{"compound": "Ag_Ru substitutional defect in amorphous Ru46W28N26", "system": "mean over sites", "method": "PBEsol on r²SCAN geometries", "remark": "not checked against measurements; a learned potential made the glass; only 1 site gave a value; sites were chosen for an easy hop of the host's atom", "binding energy to a neighbouring Ru vacancy (positive if they attract) [eV]": 0.79, "barrier to hop into a neighbouring Ru vacancy [eV]": 0.08}